DFT results

1. FrGd2F7 (Cmmm, no. 65): r2SCAN shortest Gd–F distance 2.25 Å, shortest Fr–F distance 3.16 Å
2. Sr2Ni(SeO3)2Cl2 (P21/c): r2SCAN+U shortest Se–O distance 1.68 Å, shortest Ni–O distance 2.08 Å, shortest Ni–Cl distance 2.45 Å, shortest Sr–O distance 2.51 Å
3. TiSn (Pnma, no. 62): r2SCAN shortest Ti–Sn distance 2.76 Å
4. C6H4CrErNO6 (P212121, no. 19): r2SCAN+rVV10 shortest H–C distance 1.08 Å, shortest C–O distance 1.25 Å, shortest N–C distance 1.34 Å, smallest carbon–carbon separation d_min 1.38 Å, shortest Cr–O distance 1.58 Å, shortest Er–O distance 2.24 Å
5. Ca5MgCu (P4/mmm, no. 123): r2SCAN shortest Ca–Cu distance 3.09 Å, shortest Ca–Mg distance 3.58 Å
6. Ta3Cr8Ga (P3m1, no. 156): r2SCAN smallest chromium–chromium separation d_min 2.36 Å, shortest Ta–Cr distance 2.80 Å, shortest Cr–Ga distance 2.82 Å
7. MgNiMnF6 (P-31c, no. 163): r2SCAN+U shortest Mg–F distance 1.98 Å, shortest Ni–F distance 2.01 Å, shortest Mn–F distance 2.15 Å
8. HgVAsO6 (P312, no. 149): r2SCAN shortest As–O distance 1.83 Å, shortest V–O distance 1.87 Å, shortest Hg–O distance 2.37 Å
9. Ba2Ag3Ga5 (P-4m2, no. 115): r2SCAN shortest Ag–Ga distance 2.66 Å, smallest gallium–gallium separation d_min 2.68 Å, smallest silver–silver separation d_min 2.74 Å, shortest Ba–Ga distance 3.49 Å
10. CaPd5 (P6/mmm, no. 191): r2SCAN smallest palladium–palladium separation d_min 2.65 Å, shortest Ca–Pd distance 3.06 Å
11. Zr5Fe4Cu (P4/mmm, no. 123): r2SCAN shortest Zr–Fe distance 2.74 Å, shortest Zr–Cu distance 2.84 Å
12. BaSr2In2 (P4/mbm, no. 127): r2SCAN smallest indium–indium separation d_min 3.05 Å, shortest Sr–In distance 3.59 Å, shortest Ba–In distance 3.70 Å
13. Y2AlS (Cmcm, no. 63): r2SCAN smallest aluminum–aluminum separation d_min 2.65 Å, shortest Y–S distance 2.71 Å
14. PrErCu2O2S2 (P4mm, no. 99): r2SCAN shortest Er–O distance 2.20 Å, shortest Pr–O distance 2.34 Å, shortest Cu–S distance 2.36 Å
15. Pt5InAs (P4/mmm): r2SCAN shortest Pt–As distance 2.52 Å, shortest Pt–In distance 2.84 Å
16. Na3Cr2USe6 (C2/m): r2SCAN shortest Cr–Se distance 2.63 Å, shortest U–Se distance 2.85 Å, shortest Na–Se distance 2.87 Å